Computed values

We ran LAK + Boltzmann transport with a constant mean free path on Rh₃Se₈ (R-3) (r2SCAN-optimized geometry) (remark: the same calculation in r2SCAN missed its lab check; so anisotropic that a polycrystal's value can lie far from the mean) and found that its single-band carrier concentration at 295 K from the absolute value of the mean R_H is 0.402 ×10²² cm⁻³ and its Hall mobility μ_H at 295 K per nanometer of mean free path is 4.13 cm² V⁻¹ s⁻¹.